Computed values

Crystal & Symmetry & Method & Result \\
\hline
NiAl4 & R-3m & r²SCAN & resistivity from phonons at 300 K (in the basal plane) 5.773 μΩ cm; resistivity from phonons at 300 K (along c) 5.228 μΩ cm; electron-phonon coupling constant λ 0.332; electrons' mean free path at 300 K 17.43 nm \\
P1 Ta1 Ti1 & Pmmn, #59 & r²SCAN & density of states within about 0.2 eV of the Fermi level 0.495 states/eV per atom \\